DFT results

r²SCAN run on amorphous phase of InGaZnO₄ (3 K/ps quench), In atom (bonded to 5 O and 1 H; to 6 O without the defect; 2.03 Å from the defect) at an O vacancy holding one H (charge +1; as H on metal; the missing O was bonded to 1 In and 2 Ga; nearest metals Ga at 1.5 Å, Ga at 2.0 Å, In at 2.5 Å, In at 3.2 Å and Ga at 3.6 Å) (remark: not checked against measurements; a learned potential made the glass; includes a lasting rearrangement of the glass; without the cell's charged background, about 0.2 eV higher per unit of positive charge; with the core hole its sign may differ) finished: ΔEB(In 1s, initial state) with respect to the pristine-film In average = 0.31 eV, defect-induced initial-state shift in the In 1s binding energy of the same atom = 0.66 eV